Calculated properties

1. B substituting for Si at the (110) twin boundary in MnP-type NiSi, one solute atom per 0.68 nm²: DFT (PBEsol) (remark: not checked against measurements; the fracture surfaces are metastable) Δ(2γ_int) per solute atom in the Rice-Wang model, solute in the as-cleaved position (negative = embrittling) -0.19 eV
2. C at the (10-13)[1-210] symmetric tilt grain boundary of hcp Ru, A = 0.67 nm² per solute: r2SCAN meta-GGA (remark: only its sign was checked against measurements; the host has moments that may be an artifact) Rice-Wang embrittlement energy per solute atom, signed negative for embrittlers and positive for cohesion enhancers, solute at its lowest-energy site on either fracture surface -0.37 eV, work of separation with solute minus that without, per area (solute at the most stable site of either fracture surface) -0.09 J m⁻²
3. Pd at the Cu(111)/TaN(0001) coincidence interface with N-terminated WC-type TaN, one solute atom per 0.66 nm², with TaN strained -0.6% and -0.6% to fit a 4:3 surface-cell match at 30° rotation: DFT (PBEsol) (remark: the same calculation in r2SCAN missed its lab check; an idealized interface, with no sites tried inside the TaN; the fracture surfaces are metastable) Rice-Wang strengthening energy per solute atom (positive = strengthening, negative = embrittling), solute remaining on the TaN surface 1.28 eV
4. sigma-9 (114)[1-10] symmetric tilt grain boundary in bcc Mo containing Cu, A = 0.84 nm² per solute: RPBE (remark: only its sign in r2SCAN was checked against measurements) Rice-Wang embrittlement energy per solute atom, signed negative for embrittlers and positive for cohesion enhancers, solute at its lowest-energy site on either fracture surface -0.75 eV
5. Cu replacing Si at the coincidence-lattice interface between Si-terminated CoSi₂(111) and Ta-terminated TaN(0001) in the WC structure, one solute atom per 0.86 nm², with TaN strained -2.2% and -2.2% to fit a 7:12 surface-cell match at 10.9° rotation: r2SCAN meta-GGA (remark: this method missed its lab check; an idealized interface, with no sites tried inside the TaN; the conductor would break within itself first) Rice-Wang strengthening energy per solute atom (positive = strengthening, negative = embrittling), solute remaining on the CoSi₂ surface 0.45 eV, solute effect on work of separation, ΔW_sep per unit area, solute on the CoSi₂ cleavage surface 0.08 J m⁻²
6. silicon substituting for aluminum at the Σ9 (221)[1-10] symmetric tilt grain boundary in CsCl-type RuAl, A = 0.80 nm² per solute: DFT (PBEsol) (remark: not checked against measurements) Δ(2γ_int) per solute atom in the Rice-Wang model, solute in the as-cleaved position (negative = embrittling) 0.35 eV
7. C-segregated Ir(111)/wz-AlN(000-1) coincidence interface, N-terminated, one solute atom per 0.77 nm², with AlN strained 1% and 1% to fit a 4:3 surface-cell match at 30° rotation: RPBE (remark: the same calculation in r2SCAN missed its lab check; an idealized interface, with no sites tried inside the AlN; includes a transfer of charge that parted faces wouldn't have) Rice-Wang strengthening energy per solute atom (positive = strengthening, negative = embrittling), solute remaining on the AlN surface -2.22 eV
8. Cl substituting for Ti at the coincidence interface of C54 TiSi2(001) with two sheets of graphene, one solute atom per 0.59 nm², matched at 1:4 surface cells, rotated by 0.1°, graphene strained by -2.8% and -3.4%, with a the shortest axis and c the longest: r²SCAN+rVV10 (remark: the same calculation in r2SCAN missed its lab check; an idealized interface, with no sites tried inside the graphene; a lower, rearranged form isn't counted) Rice-Wang strengthening energy per solute atom (positive = strengthening, negative = embrittling), solute remaining on the TiSi₂ surface -1.48 eV, solute effect on work of separation, ΔW_sep per unit area, solute on the TiSi₂ cleavage surface -0.40 J m⁻²
9. S substituting Al at the metastable Σ5 (310)[001] symmetrical tilt grain boundary of θ-CuAl₂, A = 0.91 nm² per solute: DFT (PBEsol) (remark: not checked against measurements) Δ(2γ_int) per solute atom in the Rice-Wang model, solute in the as-cleaved position (negative = embrittling) 0.19 eV
10. Si segregated to the coincidence interface between Cu(111) and Ru(0001), 1 solute per 0.72 nm², 13:12 surface unit cell match, twist angle 16.1°, Ru strain -2.7% and -2.7%: RPBE (remark: the same calculation in r2SCAN missed its lab check; an idealized interface, with no sites tried inside the Ru; the conductor would break within itself first) effect of solute on work of separation, per solute atom, Rice-Wang (positive = cohesion-enhancing, negative = embrittling), Ru-side fracture surface carrying the solute 0.00 eV
11. N at the Σ9 symmetric tilt grain boundary with [1-10] tilt axis and (221) habit plane in fcc Rh, A = 0.87 nm² per solute: RPBE (remark: only its sign in r2SCAN was checked against measurements) Rice-Wang embrittlement energy per solute atom, signed negative for embrittlers and positive for cohesion enhancers, solute at its lowest-energy site on either fracture surface -1.14 eV
12. C at the Σ9 symmetric tilt grain boundary with [1-10] tilt axis and (114) habit plane in fcc Ir, A = 1.25 nm² per solute: DFT (PBEsol) (remark: only its sign in r2SCAN was checked against measurements; the parted cell's thin grains changed as it relaxed) Δ(2γ_int) per solute atom in the Rice-Wang model, solute in the as-cleaved position (negative = embrittling) -0.77 eV
13. Mg_Al at the Σ3 (112)[1-10] STGB in CsCl-type NiAl, A = 0.80 nm² per solute: RPBE (remark: not checked against measurements) Rice-Wang embrittlement energy per solute atom, signed negative for embrittlers and positive for cohesion enhancers, solute at its lowest-energy site on either fracture surface -0.61 eV
14. C-decorated coherent Ir(111)/Ru(0001) interface, 1 solute per 0.77 nm², 1:1 surface unit cell match, twist angle 0°, Ru strain 0.5% and 0.5%: r2SCAN meta-GGA (remark: this method missed its lab check; an idealized interface, with no sites tried inside the Ru; the conductor would break within itself first) effect of solute on work of separation, per solute atom, Rice-Wang (positive = cohesion-enhancing, negative = embrittling), Ir-side fracture surface carrying the solute -1.85 eV, solute-induced change in work of separation, with the solute on the Ir side after fracture -0.39 J m⁻²
15. interstitial N at the coincidence interface of NiAl(110) with Ru(0001), one solute atom per 0.93 nm², matched at 8:15 surface cells, rotated by 30°, Ru strained by -0.2% and -2.2%: r2SCAN meta-GGA (remark: this method missed its lab check; an idealized interface, with no sites tried inside the Ru; the conductor would break within itself first) Rice-Wang strengthening energy per solute atom (positive = strengthening, negative = embrittling), solute remaining on the NiAl surface -0.73 eV, solute effect on work of separation, ΔW_sep per unit area, solute on the NiAl cleavage surface -0.13 J m⁻²
16. sulfur on Co sites in the CoAl(110) / Si-terminated 3C-SiC(111) coincidence interface, one solute atom per 0.90 nm², with SiC strained 3.1% and -3.3% to fit a 8:11 surface-cell match at 12.4° rotation: DFT (PBEsol) (remark: the same calculation in r2SCAN missed its lab check; an idealized interface, with no sites tried inside the SiC; the host has moments that may be an artifact; the interface was relaxed in a higher electronic state; includes a transfer of charge that parted faces wouldn't have) Rice-Wang strengthening energy per solute atom (positive = strengthening, negative = embrittling), solute remaining on the SiC surface -2.29 eV
17. B replacing Si at the (113) twin boundary in C54-phase TiSi₂, solute coverage of one atom per 0.72 nm², a < b < c setting: DFT (PBEsol) (remark: not checked against measurements; the fracture surfaces are metastable) Rice-Wang embrittlement energy per solute atom, signed negative for embrittlers and positive for cohesion enhancers, solute at its lowest-energy site on either fracture surface -0.17 eV
18. W segregated to the coincidence interface between Mo(110) and Ru(0001), 1 solute per 1.05 nm², 15:16 surface unit cell match, twist angle 24.7°, Ru strain 3% and 0.9%: RPBE (remark: the same calculation in r2SCAN missed its lab check; an idealized interface, with no sites tried inside the Ru) effect of solute on work of separation, per solute atom, Rice-Wang (positive = cohesion-enhancing, negative = embrittling), Mo-side fracture surface carrying the solute 0.00 eV
19. interstitial N at the coincidence interface of Pnma NiSi(010) with Ta-terminated WC-type TaN(0001), one solute atom per 1.42 nm², matched at 5:19 surface cells, rotated by 7.4°, TaN strained by 3.5% and -3%: r2SCAN meta-GGA (remark: this method missed its lab check; an idealized interface, with no sites tried inside the TaN; the host has moments that may be an artifact; the conductor would break within itself first) Rice-Wang strengthening energy per solute atom (positive = strengthening, negative = embrittling), solute remaining on the NiSi surface 0.54 eV, solute effect on work of separation, ΔW_sep per unit area, solute on the NiSi cleavage surface 0.06 J m⁻²
20. N atom in an interstitial site at the Σ5 (310) symmetric tilt grain boundary with tilt axis [001] in L12 Al₃Sc, A = 1.06 nm² per solute: r2SCAN meta-GGA (remark: not checked against measurements) Δ(2γ_int) per solute atom in the Rice-Wang model, solute in the as-cleaved position (negative = embrittling) 0.18 eV, change in ideal work of separation per area, solute remaining where cleavage leaves it 0.03 J m⁻², EFS^seg (interstitial site in bulk Al₃Sc, solute unmoved by the cleavage, negative = binding) -1.00 eV
21. C1 (CaF2-type) CoSi₂ with Mn substituted on Co sites at the Σ11 (113)[1-10] symmetric tilt grain boundary, A = 0.94 nm² per solute: RPBE (remark: not checked against measurements; the fracture surfaces are metastable) Δ(2γ_int) per solute atom in the Rice-Wang model, solute in the as-cleaved position (negative = embrittling) -0.11 eV
22. interstitial boron at the (112)/[1-10] symmetric tilt boundary in WSi₂ (C11b structure), A = 0.82 nm² per solute: DFT (PBEsol) (remark: not checked against measurements) Δ(2γ_int) per solute atom in the Rice-Wang model, solute in the as-cleaved position (negative = embrittling) -0.01 eV
23. Cl on the Co site at the coincidence interface between B20 CoSi(001) and Ti-terminated TiN(111), one solute atom per 1.15 nm², with TiN strained 1.5% and -2.4% to fit a 6:15 surface-cell match at 0° rotation: DFT (PBEsol) (remark: the same calculation in r2SCAN missed its lab check; an idealized interface, with no sites tried inside the TiN; the interface was relaxed in a higher electronic state; the conductor would break within itself first) Rice-Wang strengthening energy per solute atom (positive = strengthening, negative = embrittling), solute remaining on the TiN surface -5.27 eV
24. O segregated to the coincidence interface between Rh(111) and Ti(0001), 1 solute per 1.00 nm², 16:13 surface unit cell match, twist angle 13.9°, Ti strain 1.6% and 1.6%: r2SCAN meta-GGA (remark: this method missed its lab check; an idealized interface, with no sites tried inside the Ti; a lower structure may exist; the conductor would break within itself first) effect of solute on work of separation, per solute atom, Rice-Wang (positive = cohesion-enhancing, negative = embrittling), Rh-side fracture surface carrying the solute 2.51 eV, solute-induced change in work of separation, with the solute on the Rh side after fracture 0.40 J m⁻²
25. Mo-site P at the commensurate tetragonal MoSi₂(110)/TiN(111) heterointerface, Ti-terminated on the TiN side, one solute atom per 0.71 nm², with TiN strained 0.9% and 0.6% to fit a 4:9 surface-cell match at 0.1° rotation: RPBE (remark: the same calculation in r2SCAN missed its lab check; an idealized interface, with no sites tried inside the TiN; the conductor would break within itself first) Rice-Wang strengthening energy per solute atom (positive = strengthening, negative = embrittling), solute remaining on the MoSi₂ surface -0.58 eV
26. interstitial B at the metastable form of the coincidence interface of IrAl(110) with O-terminated α-quartz SiO2(0001), one solute atom per 1.27 nm², with SiO₂ strained 1.4% and -0.6% to fit a 10:6 surface-cell match at 0° rotation: RPBE (remark: the same calculation in r2SCAN missed its lab check; an idealized interface, with no sites tried inside the SiO2; the partner has distorted; the clean interface may be only metastable; the conductor would break within itself first; the fracture surfaces are metastable; the bare oxygen-rich face may have a lower form) Rice-Wang strengthening energy per solute atom (positive = strengthening, negative = embrittling), solute remaining on the IrAl surface 0.16 eV
27. P at the coincidence interface of Ru(0001) with β-Si₃N₄(0001), one solute atom per 1.58 nm², with Si₃N₄ strained 2.6% and 2.6% to fit a 25:3 surface-cell match at 30° rotation: DFT (PBEsol) (remark: the same calculation in r2SCAN missed its lab check; an idealized interface, with no sites tried inside the Si3N4; includes a transfer of charge that parted faces wouldn't have) Rice-Wang strengthening energy per solute atom (positive = strengthening, negative = embrittling), solute remaining on the Si₃N₄ surface 1.54 eV
28. interstitial H at the coincidence interface of Si-terminated NiSi2(111) with Ti-terminated TiN(111), one solute atom per 0.88 nm², with TiN strained -2.8% and -2.8% to fit a 7:12 surface-cell match at 10.9° rotation: r2SCAN meta-GGA (remark: this method missed its lab check; an idealized interface, with no sites tried inside the TiN; the conductor would break within itself first) Rice-Wang strengthening energy per solute atom (positive = strengthening, negative = embrittling), solute remaining on the NiSi₂ surface -0.06 eV, solute effect on work of separation, ΔW_sep per unit area, solute on the NiSi₂ cleavage surface -0.01 J m⁻²
29. S substituting for Si at the coincidence interface of C54 TiSi2(001) with Ti-terminated TiN(111), 1 solute atom/1.38 nm², supercell matching 7:19 surface cells, rotation θ = 4.2°, ε(TiN) = -3.1%, -3.6%, with a < b < c: DFT (PBEsol) (remark: the same calculation in r2SCAN missed its lab check; an idealized interface, with no sites tried inside the TiN; the host has moments that may be an artifact; the interface was relaxed in a higher electronic state; the conductor would break within itself first) Rice-Wang strengthening energy per solute atom (positive = strengthening, negative = embrittling), solute remaining on the TiSi₂ surface 0.01 eV
30. Ti at the coincidence interface of Ru(0001) with Ta-terminated WC-type TaN(0001), one solute atom per 1.01 nm², matched at 16:13 surface cells, rotated by 13.9°, TaN strained by 2.2% and 2.2%: DFT (PBEsol) (remark: the same calculation in r2SCAN missed its lab check; an idealized interface, with no sites tried inside the TaN; the conductor would break within itself first) effect of solute on work of separation, per solute atom, Rice-Wang (positive = cohesion-enhancing, negative = embrittling), Ru-side fracture surface carrying the solute -0.33 eV
31. Mn substituting for Rh at the Σ5 (310)[001] symmetric tilt grain boundary in CsCl-type RhAl, one solute atom per 0.84 nm²: r2SCAN meta-GGA (remark: not checked against measurements) Rice-Wang embrittlement energy per solute atom, signed negative for embrittlers and positive for cohesion enhancers, solute at its lowest-energy site on either fracture surface -1.35 eV, work of separation with solute minus that without, per area (solute at the most stable site of either fracture surface) -0.26 J m⁻², E(solute at its most stable site on either fracture surface) − E(solute substituted in bulk RhAl) -2.15 eV
32. S at the coincidence interface of Cu(001) with TiN(001), one solute atom per 0.83 nm², matched at 13:9 surface cells, rotated by 33.7°, TiN strained by 1.5% and 1.5%: r2SCAN meta-GGA (remark: this method missed its lab check; an idealized interface, with no sites tried inside the TiN) Rice-Wang strengthening energy per solute atom (positive = strengthening, negative = embrittling), solute remaining on the TiN surface -0.18 eV, solute effect on work of separation, ΔW_sep per unit area, solute on the TiN cleavage surface -0.03 J m⁻²